* Ag$_{2}$ScSbO$_{5}$ [#143]: r2SCAN+rVV10 crystallographic density D$_{x}$ 6.49 g/cm^3, E$_{compound}$ − E$_{competing}$ phases 43 meV atom⁻¹, cohesive energy 4.82 eV atom⁻¹
* Ca$_{2}$NiCoN$_{2}$ [#47]: r2SCAN crystallographic density D$_{x}$ 4.23 g/cm^3, cohesive energy 4.59 eV atom⁻¹
* AlGe$_{3}$MoN$_{5}$ [#1]: r2SCAN E$_{compound}$ − E$_{competing}$ phases 15 meV atom⁻¹, density of states at the Fermi energy 0.04 per eV per atom
* MgGe$_{2}$Se$_{5}$ [#62]: r2SCAN+rVV10 crystallographic density D$_{x}$ 4.48 g/cm^3, E$_{compound}$ − E$_{competing}$ phases 37 meV atom⁻¹, cohesive energy 3.50 eV atom⁻¹
* Cu$_{3}$Al [#5]: r2SCAN+rVV10 formation energy per atom -0.17 eV atom⁻¹; vs measured: Cu3Al (phase not stated): formation enthalpy -16.8 kcal/mol (298 K)
* AgHgBr$_{3}$ [#8]: r2SCAN+rVV10 mean atomic volume 27.7 Å^3/atom
* LiNbO3-type FeInO3 [R3c]: HSE06 mean AM spin splitting at the HSE06 level 0.041 eV
* Sc2ZrO [Cmmm], (130) surface: r2SCAN vacuum work function 3.90 eV
* CsCl-type CsAu [Pm-3m], start: r²SCAN: G0W0 from r2SCAN minimum direct gap from r²SCAN-based G₀W₀ 3.09 eV, offset of the smallest direct gap above the band gap in G0W0 starting from r2SCAN 0.67 eV
* (0001)-oriented KZr$_{3}$F$_{13}$ surface [#166]: r2SCAN+rVV10 surface energy 0.22 J/m2
* Cr$_{3}$Fe$_{3}$Si$_{2}$B [#189]: r2SCAN B$_{0}$ 175 GPa
* LiHg2InS4 [I-4]: HSE06 calculated VBM–CBM gap 1.88 eV
* WBi [#164]: r2SCAN+rVV10 crystallographic density D$_{x}$ 12.68 g/cm^3, E$_{compound}$ − E$_{competing}$ phases 51 meV atom⁻¹, cohesive energy 5.42 eV atom⁻¹, density of states at the Fermi energy 0.27 per eV per atom
* Cs$_{3}$Fe$_{3}$Os$_{4}$O$_{16}$ [#215]: r2SCAN+U energy lowering from the trial's own spin structure to the most stable one found, whether collinear or non-collinear 0.0 meV per magnetic atom, non-collinear energy gain ΔE at fixed cell and atomic positions 0.0 meV per magnetic atom, energy gain of noncollinear order over the lowest collinear state 0.0 meV per magnetic atom, energy lowering from the most stable planar or collinear to a non-coplanar spin structure 0.0 meV per magnetic atom, energy gain of the most stable spin configuration, collinear or otherwise, over ferromagnetic alignment 342 meV per magnetic atom, magnetisation μ₀M with spins free to rotate 0.07 T
* Co$_{2}$Al$_{2}$S$_{5}$ [#6]: r2SCAN+rVV10 E$_{compound}$ − E$_{competing}$ phases 19 meV atom⁻¹
* Sc$_{6}$Ge [#57]: r2SCAN formation energy per atom -0.25 eV atom⁻¹